First-principles data

When nitrogen at the oxygen position paired with fluorine at the oxygen position (NO–FO) in monoclinic ZrO2 [P21/c, monoclinic] (charge -1, spin 1/2, on the O site with 4 Zr at a mean 2.21 Å and the O site with 3 Zr at a mean 2.09 Å, about C1 symmetry, nucleus: F with 3 Zr at 2.18 to 2.31 Å, part of the defect, 2.18 Å from the atom with the most spin) is calculated with DFT-HSE06 (remark: in a test radical the isotropic part was over 25% off the all-electron value), the ¹⁹F isotropic hyperfine interaction A_iso is 10.0 MHz and the ¹⁹F axial hyperfine parameter (A∥ − a_iso)/2 is 7.12 MHz.